Calculated properties

HfC (P6₃mc) (-1.5% biaxial strain parallel to (0001)) was studied in DFT-PBE (remark: without LO-TO splitting), where its highest-frequency Γ mode without LO–TO splitting equals 664 cm⁻¹.